First-principles data

formula  system  method  remark  result
the gas-phase dissociative ionization e⁻ + InCl2(OPh) → InCl2 + OPh⁺ + 2 e⁻  -  ωB97M-V//ωB97X-D3(BJ)  not checked against measurements  thermochemical threshold at 0 K 10.78 eV
Si(001)-(2×1) with all other surface sites capped by H  reaction SiH2CH3* + H* → SiH2* + CH4(g) (elimination from an adsorbed fragment; the group's CH3 leaves with the other site's H) at the two atoms of one dimer (Si-SiH2CH3 and Si-H), A = 2.36 nm² per surface cell  RPBE//r2SCAN+rVV10  not checked against measurements; the path's product lies well above the lowest  reaction energy ΔE_r to the isolated products 2.04 eV; reaction energy ΔE before by-product desorption, products adsorbed 2.08 eV; product desorption energy -0.04 eV
amorphous In-Zn oxide (In:Zn = 1:3)  Zn atom (bonded to 4 O; 3.57 Å from the defect) at interstitial H (charge -1; as H on metal; nearest metals Zn at 1.7 Å, Zn at 1.7 Å, Zn at 2.6 Å, In at 3.0 Å and Zn at 3.1 Å)  DFT (r2SCAN)  not checked against measurements; a learned potential made the glass; usually not the lowest form at this charge; includes a lasting rearrangement of the glass; without the cell's charged background, about 0.2 eV higher per unit of positive charge; with the core hole its sign may differ  initial-state Zn 1s core-level binding energy shift relative to the Zn average in the defect-free film -0.44 eV; Zn 1s binding energy shift in the initial-state approximation, relative to the same atom without the defect -0.01 eV
the gas-phase dissociation SnCl(OH)3 → Sn(OH)3 + Cl  -  CCSD(T)//ωB97X-D3(BJ)  not checked against measurements  D_0 3.79 eV
reaction [MnF2(H2O)4]⁺ + F⁻ ⇌ [MnF3(H2O)3] + H2O in aqueous solution  -  ωB97M-V/C-PCM//B3LYP-D4 with no outer waters  the same calculation in ωB97M-V/SMD missed its lab check  base-10 logarithm of the binding constant K at 25 °C 19.5
CO⁺ + CoCl(CO) + 2e⁻ fragmentation channel of gas-phase CoCl(CO)2 under electron impact  -  ωB97M-V//ωB97X-D3(BJ)  not checked against measurements  thermochemical threshold at 0 K 15.04 eV
CH3N(CH)CH3/Co(0001)  -  RPBE//rev-vdW-DF2  the same calculation in rev-vdW-DF2 missed its lab check  E_f [CH4(g)/NH3(g)/H2(g) reference] 4.27 eV
amorphous 2:2:1 indium-gallium-zinc oxide  O atom (bonded to 2 In and 1 Ga; 3.86 Å from the defect) at interstitial H (charge -1; as a hydroxyl; nearest metals In at 2.6 Å, In at 2.6 Å, In at 2.8 Å, Zn at 3.1 Å and In at 3.2 Å)  DFT (r2SCAN)  not checked against measurements; a learned potential made the glass; metals trap two of the electrons, and in HSE06 such forms are almost never as stable as charge +1; includes a lasting rearrangement of the glass; without the cell's charged background, about 0.2 eV higher per unit of positive charge; with the core hole its sign may differ  initial-state O 1s core-level binding energy shift relative to the O average in the defect-free film 0.19 eV; O 1s binding energy shift in the initial-state approximation, relative to the same atom without the defect -0.32 eV
cubic yttrium(III) oxide  O-site Cl (Cl_{O}), lowest-energy configuration for each charge state  DFT (r2SCAN)  not checked against measurements  relaxation volume in charge state -1 with the Fermi level at the valence band maximum 16.7 Å³; relaxation volume for q = -1, E_F at the CBM 12.4 Å³
hydroxylated monoclinic HfO2(-111) surface (2.3 terminal OH/nm², 2.3 bridging OH/nm²)  O atom (in C8H11O2Si; bonded to C and Si, and to Hf of the surface; one of 2 alike) of the adsorbed product of the step O-H* + SiPh(OMe)3 → O-SiPh(OMe)2* + MeOH, coverage = 0.76/nm2  HSE06 ΔSCF on r2SCAN+rVV10 geometries  not checked against measurements; the product may have lower forms  core-level O 1s binding-energy shift (relative to O bonded to C and Si in gaseous SiPh(OMe)3) -0.71 eV
O vacancy with added 2 H near the interface of amorphous Al2O3 on β-Ga2O3(-201)  1.1 Å from interface 1 on the amorphous Al2O3 side  hybrid DFT (HSE06)  one site in one model; a lower structure may be missing; the passivant doesn't stay bonded at the defect; a nearby site is lower; a lower state of another sort isn't counted; includes a wider rearrangement of the stack; its depth differs with its charge; not checked against measurements  binding energy (positive if bound) relative to 2 free H atoms (Fermi level at the VBM of β-Ga2O3) 9.03 eV
(OH + H)/Ge(100)-(2×1) (one pair per dimer, all OH on one side of the row)  surface O atom (bonded to H and Ge; level with the surface's top heavy atom; one of 4 alike)  r2SCAN on r2SCAN+rVV10 geometries  -  ground-state q_Bader(O) -1.23 e; final-state Bader charge of O, including the core-hole charge -0.77 e; range of initial-state O 1s core-level shifts among like atoms (max − min) 0.06 eV
gaseous AlH2(nBu)⁻  doublet, anion of: butyldihydridoaluminium  ωB97X-D3(BJ)  -  q_Hirshfeld(Al) -0.11 e; Hirshfeld net atomic charge of each hydrogen atom bonded only to the central aluminum atom -0.25 e; Hirshfeld charge on the butyl ligand -0.40 e; Hirshfeld spin population on the Al atom 0.81; Hirshfeld spin population per terminal H on the central Al 0.04; Hirshfeld spin population on the butyl ligand 0.10
amorphous 1:1:2 indium-gallium-zinc oxide  Zn atom (bonded to 4 O; 3.69 Å from the defect) at an O vacancy (charge 0; the missing O was bonded to 3 In and 1 Zn; nearest metals In at 1.8 Å, Zn at 1.8 Å, In at 2.2 Å, In at 2.9 Å and Zn at 3.7 Å)  HSE06 on r2SCAN geometries  such values missed their lab check; a learned potential made the glass  ⁶⁷Zn NQCC (C_Q) -38.3 MHz
anatase TiO2  (001) film at +0.5% biaxial strain, space group I41/amd  r2SCAN+rVV10  not checked against measurements  elastic strain energy relative to the stress-free state 1.7 meV per formula unit; mean in-plane stress (positive for tension) 1.6 GPa
hydroxylated α-Al2O3(0001), with 15.3 bridging OH per nm²  Al atom (in C4H10AlO; bonded to O and C, and to 2 O of the surface) of the adsorbed product of the step O-H* + AlMe2(OiPr) → O-AlMe(OiPr)* + CH4, coverage 0.73 per nm²  r2SCAN ΔSCF on r2SCAN+rVV10 geometries  its lab check passed, but had no case like this; its calibration, in a metal, may not carry over; the product may have lower forms  binding energy E_b of the aluminum 2p3/2 level with respect to the vacuum level of the surface without adsorbates (calibrated to one measured line) 77.41 eV